We ran PBEsol on a neutral vacancy on the nitrogen sublattice (V_N) (next to 3 In and 3 Sc) in trigonal ScInGaN₃ (No. 156) (24 atoms/cell) and found that its average displacement of first-nearest-neighbor atoms away from the defect site is -0.001 angstrom and its maximum atomic displacement in the host lattice is 0.072 angstrom.
When a neutral P-on-In antisite (site 3 of 4) in In4Ga3P6As (Cm) (28-atom cell) is calculated with r2SCAN, the average displacement of first-nearest-neighbor atoms away from the defect site is -0.111 angstrom and the maximum atomic displacement in the host lattice is 0.292 angstrom.
When a neutral Mg vacancy in MgZn3O4 (Amm2) (32-atom cell) is calculated with PBEsol, the average displacement of first-nearest-neighbor atoms away from the defect site is 0.206 angstrom and the maximum atomic displacement in the host lattice is 0.252 angstrom.
When a neutral Se-on-Pt antisite in 1T-PtSe2 (P-3m1) (under -1.5% of biaxial strain in the (0001) plane, 27-atom cell) is calculated with PBE+D3(BJ), the average displacement of first-nearest-neighbor atoms away from the defect site is 0.118 angstrom and the maximum atomic displacement in the host lattice is 0.120 angstrom.
We ran PBE on a neutral Sn-on-Ge antisite in Si2GeSn (R3m) (52-atom cell) and found that its average displacement of first-nearest-neighbor atoms away from the defect site is 0.140 angstrom and its maximum atomic displacement in the host lattice is 0.142 angstrom.
When a neutral vacancy on the gallium sublattice (V_Ga) in trigonal GaIn₂P₂As (No. 156) (24 atoms/cell) is calculated with LDA, the average displacement of first-nearest-neighbor atoms away from the defect site is -0.224 angstrom and the maximum atomic displacement in the host lattice is 0.443 angstrom.
When a neutral Mo-on-Te antisite (next to 3 Re) in MoRe3S4Te4 (R3m) (24-atom cell) is calculated with PBE, the average displacement of first-nearest-neighbor atoms away from the defect site is -0.035 angstrom and the maximum atomic displacement in the host lattice is 0.068 angstrom.
When a neutral vacancy on the selenium sublattice (V_Se) in sphalerite zinc selenide (32 atoms/cell) is calculated with PBEsol, the average displacement of first-nearest-neighbor atoms away from the defect site is -0.176 angstrom and the maximum atomic displacement in the host lattice is 0.728 angstrom.
We ran r2SCAN+rVV10 on a neutral germanium-on-antimony antisite (Ge_Sb) (site 1 of 2) in rhombohedral GeSb₂S₄ (No. 160) (28 atoms/cell) and found that its average displacement of first-nearest-neighbor atoms away from the defect site is -0.024 angstrom and its maximum atomic displacement in the host lattice is 0.384 angstrom.
When a neutral La-on-Al antisite in LaAlSi (I41md) (30-atom cell) is calculated with r2SCAN, the average displacement of first-nearest-neighbor atoms away from the defect site is 0.189 angstrom and the maximum atomic displacement in the host lattice is 0.262 angstrom.
When a neutral Si-on-Ge antisite (site 1 of 5) in SiGe (P1) (30-atom cell) is calculated with PBEsol, the average displacement of first-nearest-neighbor atoms away from the defect site is -0.040 angstrom and the maximum atomic displacement in the host lattice is 0.042 angstrom.
We ran PBE on a neutral vacancy on the oxygen sublattice (V_O) (site 6 of 6) in tetragonal Ba₂SrTi₃O₉ (No. 99) (30 atoms/cell) and found that its average displacement of first-nearest-neighbor atoms away from the defect site is 0.382 angstrom and its maximum atomic displacement in the host lattice is 0.382 angstrom.